Q: What does PET-OMAD-S (machine-learned potential) give for LiBa2PtO6 (P4/mmm) (P4/mmm order with 67% unlike pairs)?
A: The total energy with respect to the Fm-3m-ordered phase is 168.5 meV per atom.

Q: What does r²SCANh give for Cs2NaScCl6 (P4/mmm) (P4/mmm order with 33% unlike pairs) (remark: doubtful: it includes the strain energy of another functional's geometry)?
A: The total energy with respect to the Fm-3m-ordered phase is 98.67 meV per atom.

Task: estimate the RPA@r²SCAN result for In<sub>2</sub>PdRh (No. 123) (33% unlike-species pairs, P4/mmm ordering).
Answer: total energy with respect to the Fm-3m-ordered phase -20.46 meV per atom

Task: estimate the PBEsol result for ScCo2Sn (Pm-3m).
Answer: total energy with respect to the Fm-3m-ordered phase 152.9 meV per atom, G<sub>Hill</sub> 73.40 GPa, E<sub>Hill</sub> 188.3 GPa, Γ-point frequency of the computational cell's topmost phonon branch 301.6 cm⁻¹, Voigt-Reuss-Hill Poisson ratio ν<sub>VRH</sub> 0.283 and polycrystalline longitudinal sound velocity 5.507 km s⁻¹

Task: estimate the r2SCAN result for AgHfF<sub>6</sub> (No. 123) (33% unlike-species pairs, P4/mmm ordering) (remark: doubtful: it includes the strain energy of another functional's geometry).
Answer: total energy with respect to the Fm-3m-ordered phase 70.51 meV per atom

Task: estimate the HSE06 result for MnBa<sub>2</sub>TeO<sub>6</sub> (No. 123) (33% unlike-species pairs, P4/mmm ordering) (remark: doubtful: it includes the strain energy of another functional's geometry).
Answer: total energy with respect to the Fm-3m-ordered phase 148.7 meV per atom

Task: estimate the optB88-vdW result for TaZrK<sub>2</sub>N<sub>6</sub> (No. 123) (67% unlike-species pairs, P4/mmm ordering) (remark: doubtful: it includes the strain energy of another functional's geometry).
Answer: total energy with respect to the Fm-3m-ordered phase 11.81 meV per atom

Task: estimate the PET-OMat-S (machine-learned potential) result for ZrFeF<sub>6</sub> (No. 123) (67% unlike-species pairs, P4/mmm ordering).
Answer: total energy with respect to the Fm-3m-ordered phase 48.52 meV per atom

Task: estimate the HSE06 result for AgSbH<sub>6</sub> (No. 123) (33% unlike-species pairs, P4/mmm ordering) (remark: doubtful: it includes the strain energy of another functional's geometry).
Answer: total energy with respect to the Fm-3m-ordered phase 94.00 meV per atom

Task: estimate the WC result for Ir<sub>2</sub>ScHf (No. 131) (remark: doubtful: it includes the strain energy of another functional's geometry).
Answer: total energy with respect to the Fm-3m-ordered phase 7.071 meV per atom

Q: What does LDA give for ZnPd<sub>2</sub>Mg (No. 123) (33% unlike-species pairs, P4/mmm ordering) (remark: doubtful: it includes the strain energy of another functional's geometry)?
A: The total energy with respect to the Fm-3m-ordered phase is 6.632 meV per atom.

Q: What does PET-OMat-S (machine-learned potential) give for HfCo2Ga (P4/mmm)?
A: The total energy with respect to the Fm-3m-ordered phase is 76.83 meV per atom.